DFT results

At the PET-OMat-S (machine-learned potential) level, Mg2CdZn3Te6 (P3m1) shows a G_VRH of 15.62 GPa, an E_Hill of 41.17 GPa, an elastic tensor component C11 of 61.19 GPa, an elastic tensor component C12 of 26.30 GPa, an elastic tensor component C13 of 22.99 GPa and an elastic tensor component C33 of 71.89 GPa.